| Compound | Space group | System | Functional | Ionization potential [eV] |
|---|---|---|---|---|
| Sc2InN3 | Cmcm | (001) surface, 4.5 Å film | GGA-PBEsol | 4.2 |
| PbTe₂ | No. 205 | (001) slab, 15.3 Å thick film | GGA-PBEsol | 4.3 |